At the a learned potential, on slabs that it relaxed and DFT didn't level, BaCu2Sb2 in P4/nmm, no. 129 (face: (0 0 1)) shows an area-weighted surface energy of the Wulff shape (MLIP-relaxed slabs, no DFT relaxation) of 0.81 J m-2, an area fraction of the dominant facet family in the Wulff shape (MLIP-relaxed slabs, no DFT relaxation) of 48 %, a flatness of the equilibrium crystal shape from slabs relaxed with a machine-learning potential rather than DFT of 1, an equilibrium morphology elongation (slabs optimised with an ML potential, not with DFT) of 1.04, an equilibrium morphology sphericity (slabs optimised by ML potential, not by DFT) of 0.95 and an A({001})/A_total in the Wulff construction (slabs relaxed by MLIP only, not DFT) of 3.9 %.

At the a learned potential, on slabs that it relaxed and DFT didn't level, CsBa2Nb3O10 in P4/mmm shows an area-weighted surface energy of the Wulff shape (MLIP-relaxed slabs, no DFT relaxation) of 0.604 J m-2, an area fraction of the dominant facet family in the Wulff shape (MLIP-relaxed slabs, no DFT relaxation) of 57 %, a flatness of the equilibrium crystal shape from slabs relaxed with a machine-learning potential rather than DFT of 2.7, an equilibrium morphology elongation (slabs optimised with an ML potential, not with DFT) of 1 and an equilibrium morphology sphericity (slabs optimised by ML potential, not by DFT) of 0.77.